First-principles data

Formula; Symmetry; Case; Theory; Remark; Result
HfZrO4; Cmmm; interstitial Ta; HSE06; "a lower state may be missing; spin-orbit coupling matters here, and is left out; less sure for a partly filled d or f shell; the host's gap may be too narrow; this method missed its lab check"; "transition level above valence band (+3/+1) 4.10 eV; transition level below conduction band (+3/+1) 1.22 eV; transition level above valence band (+1/0) 4.37 eV; transition level below conduction band (+1/0) 0.94 eV; transition level above valence band (0/-1) 4.68 eV; transition level below conduction band (0/-1) 0.64 eV"
wurtzite CdS; P6_3mc, #186; gallium-on-cadmium substitution, chemical potentials referenced to the elemental phases; rev-vdW-DF2 with HSE06 band edges; not checked against measurements; "formation energy with Fermi level in mid gap -0.52 eV; most stable charge with Fermi level in mid gap 1 e"